Simulation summary

- monolayer of Al₂SSe₂ adopting the α-In₂Se₃ structure, layer sequence Se–Al–S–Al–Se from top to bottom, AbCaB stacking (octahedral metals, centred middle anion), cell fixed to the polar form: r2SCAN (remark: not checked against measurements) relative energy (polar phase set to zero) 506.37 meV per 5-atom cell
- α-In₂Se₃-type AlGaSeTe₂ monolayer, atomic planes Te/Al/Se/Ga/Te from bottom to top, switched polar state on its own relaxed lattice, vs. the polar state with its 4-fold metal below: r2SCAN+rVV10 (remark: not checked against measurements; the gap closes away from the polar form, so it's sensitive to the k-mesh; the polar form is unstable) relative energy (polar phase set to zero) -314.07 meV per 5-atom cell
- α-In₂Se₃-type AlInSeTe₂ monolayer, atomic planes Te/Al/Se/In/Te from bottom to top, reversed form, fourfold metal above, in the cell of the polar form with fourfold metal below: r2SCAN (remark: not checked against measurements) relative energy (polar phase set to zero) 305.10 meV per 5-atom cell, electrostatic potential jump across the slab, top minus bottom vacuum 1.302 V
- an α-In2Se3-type monolayer of Al2S2Se (S-Al-Se-Al-S from the bottom), in a form that is polar, but stacked as AbBaC, on the polar form's lattice: r2SCAN+rVV10 (remark: not checked against measurements) relative energy (polar phase set to zero) -9.93 meV per 5-atom cell